Simulation summary

Crystal & Symmetry & Method & Energy of formation [eV per atom] & measured \\
\hline
BSe & R3m & HSE06+D3 & -0.23 & - \\
InGaAs2 & I-42d & HSE06 & -0.39 & - \\
Sn$_3$AgPt$_2$Th$_2$Tm & P3m1 & HSEsol & -1.05 & - \\
L21 AlZrNi$_2$ & - & r2SCAN & -0.61 & - \\
InAuTi & F-43m & r2SCAN & -0.38 & - \\
KSi$_3$As$_3$ & Pmn2$_1$ & r²SCAN+rVV10 & -0.29 & - \\
ZnCuYAsP & P3m1 & r2SCAN & -0.84 & - \\
Ti$_2$O$_2$Te & I4/mmm & r²SCAN+U & -2.23 & - \\
PtS & P42/m & r2SCAN & -0.51 & PtS (cooperite, P42/mmc): formation enthalpy = -81.6 kJ/mol \\
Li2CuVS4 & P-42m & HSE06 & -1.06 & - \\
Sr2NiO4 & Fd-3m & r2SCAN & -1.79 & - \\
YCuO3 & Cmme & r²SCAN+U & -2.25 & - \\